Within BLYP, tetragonal dimolybdenum boride (space group I4/mcm) (remark: doubtful: it includes the strain energy of another functional's geometry) is found to have an enthalpy of formation of -0.21 eV atom⁻¹. Measurements on it find a formation enthalpy of -106.8 kJ/mol (tetragonal).
Within r²SCAN, Y$_4$CdAuZn$_2$ (space group Pmm2) (superlattice period 1 + 1) is found to have an enthalpy of formation of -0.54 eV atom⁻¹.
CuPtAl$_3$ (space group P2/c) (superlattice period 2 + 2) was studied in r²SCAN, where its enthalpy of formation equals -0.65 eV atom⁻¹.
BaMgCoGa2 (space group P4/mmm) was studied in WC (remark: doubtful: it includes the strain energy of another functional's geometry), where its enthalpy of formation equals -0.32 eV atom⁻¹.